First-principles data

Compound & Case & Theory & Remark & log10 k$_{fwd}$ (s⁻¹) at 200 °C & log10 k$_{fwd}$ (s⁻¹) at 300 °C & log10 k$_{fwd}$ (s⁻¹) at 400 °C & log10 k$_{b}$ (s⁻¹ per site, unit coverages) at 300 °C \\
\hline
reaction Ru(cyclo[C(CH(CH3)2)CHCHC(CH2)CHCH])(chd)* → Ru(chd)* + cyclo[C(CH(CH3)2)CHCHC(CH2)CHCH]* on Ru(0001) & chd: 1,3-cyclohexadiene & harmonic transition-state theory on RPBE//rev-vdW-DF2 & - & 8.2 & 9.0 & 9.6 & -0.2 \\
the reaction MoO2(CH3)Cl* → MoO2Cl* + CH3* on Mo(110) & - & harmonic transition-state theory on r²SCAN+rVV10//rev-vdW-DF2 & the same calculation in rev-vdW-DF2 missed its lab check on barriers; the barrier may be too low, as DFT didn't follow the whole path & 9.4 & 10.0 & 10.4 & 6.1 \\